DFT results

DFT (LDA) run on Ba2O6PSb (Fm-3m, #225) finished: heat of formation = -2.53 eV/atom
DFT-PBEsol run on AlGaNP (Pmm2, #25), +0.75% strain applied along the [100] axis finished: unit-cell edge length a = 3.515 Å, b lattice parameter = 3.530 Å, lattice parameter c = 4.873 Å, density = 3.892 g/cc, avg. NN distance rNN = 2.067 Å, minimum first-shell distance around Al = 1.966 Å